| Formula | Symmetry | Method | Reflectance (450 nm) [%] | Reflectance (550 nm) [%] | Reflectance (633 nm) [%] | Reflectance (650 nm) [%] |
|---|---|---|---|---|---|---|
| ScNi4Ga2 | Fmmm | r²SCAN | 43 | 47 | 50 | 51 |